- the reaction SiFI* → SiF* + I* on Ni/Si-terminated NiSi(010) (axes b < a < c): harmonic transition-state theory on RPBE//rev-vdW-DF2 log10 kf(200 °C) in s⁻¹ 10.1, log10 kf(300 °C) in s⁻¹ 10.6, log10 kf(400 °C) in s⁻¹ 10.9, log10 of the reverse rate constant in s⁻¹ at 300 °C, per site at unit coverages 7.5
- SiHCl adsorbed on W(110): rev-vdW-DF2 (remark: some starts fell apart, so it may be short-lived) Bader net charge Q_ads -0.46 e, work function change upon adsorption at one adsorbate per 1.14 nm² 0.13 eV, maximum harmonic vibrational wavenumber of the adsorbate 1611 1/cm
- ScSi (space group #63), scandium atoms randomly occupying silicon lattice sites, concentration 12% on the silicon sublattice, 6.2 per 100 sites overall: DFT (PBEsol) minimum Si–Si nearest-neighbor distance 2.35 angstrom, closest Si···Sc contact 2.55 angstrom, minimum Sc–Sc nearest-neighbor distance 2.59 angstrom
- HfZrO4 (space group Pc), Au on Hf's site, polar orthorhombic phase, Hf and Zr in alternate (001) planes, charge -1: DFT (r2SCAN) (remark: such values missed their lab check) initial-state chemical shift of the oxygen 1s binding energy for one atom 2.8 Å from the centre of the defect, referenced to the perfect lattice -0.61 eV, initial-state chemical shift of the oxygen 1s binding energy for one atom 3.2 Å from the centre of the defect, referenced to the perfect lattice -0.04 eV, initial-state chemical shift of the oxygen 1s binding energy for one atom 3.6 Å from the centre of the defect, referenced to the perfect lattice -0.13 eV
- a-InGaZnO₄ (cooling rate 3 K/ps), O atom (bonded to 1 In and 3 Zn; 3.24 Å from the defect) at an O vacancy (charge +2; the missing O was bonded to 1 In, 1 Ga and 1 Zn; nearest metals Zn at 2.3 Å, Zn at 2.8 Å, Ga at 3.0 Å, Ga at 3.0 Å and In at 3.2 Å): HSE06 on r2SCAN geometries (remark: such values missed their lab check; a learned potential made the glass) electric quadrupole coupling constant C_Q of the O-17 nucleus -2.38 MHz
- transition state of the gas-phase oxidative addition WCp2 + HCl → WHCp2Cl, singlet PES: ωB97X-D3(BJ) bond-breaking Cl···H distance 1.30 angstrom, Mayer bond order of the scissile chlorine–hydrogen bond 0.91, W-Cl distance (forming bond) 2.58 angstrom, Mayer bond order of the forming W-Cl bond 0.41, W-H distance (forming bond) 2.73 angstrom, Mayer bond order of the forming W-H bond 0.03
- indium-doped wurtzite Ga₀.₇₅Sc₀.₂₅N (16.7% of cation sites), fully relaxed, single Ga₂₈Sc₁₂In₈N₄₈ SQS: hybrid DFT (HSE06) (remark: not checked against measurements) thickness coupling coefficient kt² 6.7 %
- a-SiO₂ with an OH site density of 4.1 sites/nm², CF3COOH adsorbed, cell footprint 1.45 nm²: transition-state theory on HSE06-D3(BJ)//r2SCAN+rVV10 (remark: not checked against measurements; one patch of a glass that a learned potential made; the slab has a lower form) molecular desorption activation energy from the local Arrhenius slope at 250 °C 0.87 eV, log10 of the molecular desorption rate constant in s⁻¹ at 150 °C 7.4, log10 of the molecular desorption rate constant in s⁻¹ at 250 °C 9.4, log10 of the molecular desorption rate constant in s⁻¹ at 350 °C 10.7, log10 of the molecular desorption rate constant in s⁻¹ at 450 °C 11.7
- β-Si3N4(0001) with 6.0 NH2 and 6.0 NH per nm², reaction N-GaEt2* + NH3 → N-GaEt(NH2)* + C2H6 (co-reactant's ligand exchange; following N-H* + GaEt3 → N-GaEt2* + C2H6; the grafted Ga is bonded to one N and one NH2 of the surface), 1.50 nm² cell: transition-state theory on ωB97M-V//r2SCAN+rVV10 (remark: r2SCAN+rVV10 missed its lab check on barriers) log10 of the number of barrier crossings per second per free site from the gas at 1 Torr, 100 °C -13.2, log10 of the number of barrier crossings per second per free site from the gas at 1 Torr, 200 °C -9.6, log10 of the number of barrier crossings per second per free site from the gas at 1 Torr, 300 °C -7.3, log10 of the number of barrier crossings per second per free site from the gas at 1 Torr, 400 °C -5.6, log10[k(100 °C)/s⁻¹], starting from the adsorbed state -8.3, log10[k(200 °C)/s⁻¹], starting from the adsorbed state -3.7
- bare TiN(100) surface, reaction WF6 → WF5* + F* at a full inhibitor layer of bis(dimethylamino)dimethylsilane (bound by SiMe2(NMe2)2 → SiC4H12N* + C2H6N*; 1.1 per nm²), cell footprint 1.78 nm²: r2SCAN+rVV10 reacting W···F separation at the transition state 2.96 angstrom, reacting W···Ti separation at the transition state 2.68 angstrom, reacting F···Ti separation at the transition state 1.99 angstrom
- bare (1̄11)-oriented monoclinic ZrO₂ surface, ordered monolayer of the sulfonic acid C8H18O3S (R-SO3H → RSO3* + H*, R = octyl, H* on a surface anion): rev-vdW-DF2 (remark: this kind of calculation missed its lab check) most favorable packing density by energy per molecule (2.25 or 4.51) 2.25 molecules/nm²
- weberite-type Ag₂Te₂O₇, r²SCAN geometry, a < c < b setting: r2SCAN+SOC (remark: its Fermi surface is small, so slight doping could change this greatly; it has a gap, or nearly one, in some functional, so may be no metal) Sharvin conductance per unit area through the (001) plane 0.0201 ×10¹⁵ S/m², Sharvin conductance per unit area through the (100) plane 0.0234 ×10¹⁵ S/m², Sharvin conductance per unit area through the (010) plane 0.0316 ×10¹⁵ S/m², Sharvin conductance per unit area through the (110) plane 0.0255 ×10¹⁵ S/m², Sharvin conductance per unit area through the (101) plane 0.0234 ×10¹⁵ S/m², Sharvin conductance per unit area through the (011) plane 0.0250 ×10¹⁵ S/m²
- Cu (111), bare, reaction Hf(NMe2)4 → C8H23HfN4* + H* (by C-H scission; Hf(NMe2)4 = tetrakis(dimethylamido)hafnium) at a full inhibitor layer of HCOOH (bound by HCOOH → CHO2* + ½ H2; 6.7 per nm²), less one molecule per cell,, cell footprint 1.48 nm², gas pressure set to 10 Pa: transition-state theory on r2SCAN+rVV10 (remark: not checked against measurements; an unconfirmed saddle; the inhibitors move aside, over an unknown barrier; with estimated vibrations) kB T² d ln k/dT for the reaction from the adsorbed state at 250 °C 0.20 eV, log10 of the prefactor of the reaction from the adsorbed state in s⁻¹ at 250 °C 13.1, log10 of the rate constant from the adsorbed state in s⁻¹ at 250 °C 11.2, log10(k_−1/s⁻¹) for the reverse step at 250 °C 7.0, log10 of the reactive sticking coefficient at 250 °C 0.0
- amorphous indium zinc oxide with an atomic In:Zn ratio of 1:1, In atom (bonded to 5 O at 2.10 to 2.21 Å), defect-free, melt-quenched sample 3: LAK on r2SCAN geometries (remark: such values missed their lab check, which had only other elements; a learned potential made the glass) ¹¹⁵In quadrupolar coupling constant C_Q -97 MHz
- isolated system of one neutral fluorine atom and one neutral thallium atom, lowest state found, head-on (180° c.m. scattering), c.m. energies: scalar-relativistic Hartree-Fock (remark: not checked against measurements; lacks spin-orbit coupling, which matters here) turning-point distance for a collision energy of 1 eV 1.605 angstrom, turning-point distance for a collision energy of 3 eV 1.541 angstrom, turning-point distance for a collision energy of 10 eV 1.407 angstrom, turning-point distance for a collision energy of 30 eV 1.225 angstrom, turning-point distance for a collision energy of 100 eV 0.973 angstrom
- gaseous Ga(CH2SiMe3)Cl2, name: dichloro(trimethylsilylmethyl)gallium: PBE0-D3(BJ)//ωB97X-D3(BJ) vertical ionisation energy (VIE) 9.81 eV
- aqueous cleavage of the Zn-O bond of Zn(OH)(H2O)2-OIn(OH)2(H2O) (a cluster model of an oxide of In, Ga, Zn or Sn, such as IGZO or ITO) by oxalic acid, 3 additional explicit water molecules, 1 M etchant, pathway in which the metal first binds the incoming group: r2SCAN-D4/SMD//B3LYP-D4 (remark: this method missed its lab check; no saddle was found, so a constrained structure stands in for it; includes the metal's uptake of water; the metal may hold too few waters; forms with a further bridge, which can be much lower, were left out) ΔG(TS3, Zn–O cleavage) vs. separated reactants at 25 °C -64.5 kJ mol⁻¹
- gas-phase dissociative ionization e⁻ + Sn(NHMe)(NEtMe) → Sn(NHMe) + NEtMe⁺ (rearranged) + 2 e⁻: r2SCAN-D4//ωB97X-D3(BJ) (remark: not checked against measurements) thermochemical threshold at 0 K 7.80 eV
- Y-substituted perovskite CaTiO₃ (1 Y_Ti + 1 H_i per 8 f.u.), stress-free P1 cell, most stable ordering found, pseudocubic frame with a ≤ b ≤ c, single-domain state at 0 K, strain held fixed: DFT (PBEsol) (remark: the same calculation in r2SCAN+rVV10 missed its lab check; the cell is polar, so this may be a frozen ferroelectric's response; r2SCAN+rVV10 overestimates undoped CaTiO3's permittivity) mean static relative permittivity 70.8, static k-value in the a direction 62.7, static κ along the b axis 114, static k value in the c direction 35.3
- free-standing (111) slab of polar orthorhombic (Pca21) HfO₂ with 5 cation layers, polar c direction, ε∥ = -1.5% (biaxial), each 44 Å² cell carrying 1 extra OH⁻ on its positive surface and 1 extra H⁺ on its negative surface: PBEsol on r2SCAN+rVV10 geometries (remark: not checked against measurements; sensitive to the arrangement of H) E_vac(P+ face) − E_vac(P− face) 0.30 eV
- non-crystalline In–Ga–Zn oxide with [In]:[Ga]:[Zn] = 1:3:6, Zn atom (bonded to 4 O at 1.85 to 2.13 Å), defect-free, melt-quenched sample 3: HSE06 on r2SCAN geometries (remark: such values missed their lab check; a learned potential made the glass; the sign means little, as η is near 1) C_Q(⁶⁷Zn) -31.3 MHz
- non-crystalline In–Ga–Zn oxide with [In]:[Ga]:[Zn] = 3:1:2, O atom (bonded to 2 In, 1 Ga and 1 Zn; 3.63 Å from the defect) at interstitial H (charge -1; as a hydroxyl; nearest metals Ga at 2.4 Å, In at 2.6 Å, Zn at 2.7 Å, In at 2.7 Å and In at 2.9 Å): DFT (r2SCAN) (remark: not checked against measurements; a learned potential made the glass; metals trap two of the electrons, and in HSE06 such forms are almost never as stable as charge +1; includes a lasting rearrangement of the glass; without the cell's charged background, about 0.2 eV higher per unit of positive charge; with the core hole its sign may differ) O 1s BE shift (initial state only) vs. mean O BE of the defect-free film -0.19 eV, ΔEB(O 1s, initial state) with respect to the same site in the defect-free cell 0.09 eV
- Cl loss from SiH₂Cl₂* to form SiH₂Cl* and Cl* on the Si-terminated (111) facet of C54-type TiSi₂ already bearing 8.8 Br adatoms per nm², 1.36 nm² of surface per periodic cell: harmonic transition-state theory on optB88-vdW//rev-vdW-DF2 (remark: the same calculation in rev-vdW-DF2 missed its lab check on clean surfaces' barriers; the surface itself rearranges; an adsorbed state may be short-lived; the layer has a lower arrangement that the search missed; counts from the reactant's rearranged layer; the top may be too high, as its layer is in a higher form than the reactant's; the search may have missed a lower arrangement of the layer; may include a further rebuilding of the surface; the layer is metastable; only an estimate, as no saddle converged) log10 of the reverse rate constant in s⁻¹ at 300 °C, per site at unit coverages -8.9
- gaseous NHMe, name: methylaminyl radical: binary-encounter-Bethe (BEB) theory on Hartree-Fock orbitals with an ωB97M-V threshold (remark: its ionization threshold is unsure) peak electron-impact TICS 4.96 Å²